Formula & Symmetry & System & Functional & Remark & Result \\
\hline
Fe3O4 & Cmcm & at 10 GPa & r²SCAN & not the ground state & longest distance from Fe to its first shell of neighbours 2.116 Å; change in volume -4.139 % \\
orthorhombic Ti$_5$MoFe$_6$ & Immm, #71 & - & PBEsol & - & longest distance from Fe to its first shell of neighbours 2.537 Å \\
monoclinic Fe$_2$Pd$_2$Ni$_3$ & C2/m, #12 & (001) in-plane biaxial strain of +0.8% & PBEsol & - & longest distance from Fe to its first shell of neighbours 2.684 Å; strain normal to the (001) plane -0.832 % \\
VFe2Pt2 & C2/m & +2% uniaxial strain along [010] & PBEsol & doubtful & longest distance from Fe to its first shell of neighbours 2.712 Å; mean transverse strain -0.788 % \\